First-principles data

## bixbyite In2O3 in Ia-3, no. 206, In vacancy (V_In), on the In site with 6 O neighbours at a mean 2.19 Å, net spin 2 μB at charge +1 and 1 μB at charge 0
DD-r²SCAN results
remark: the same atoms are lower as another defect; the host also self-traps holes; such values missed their lab check
vertical optical emission energy, defect to valence band, charge 0 before capture: 0.35 eV
vertical excitation energy from the VBM to the defect level, initial charge state +1: 2.59 eV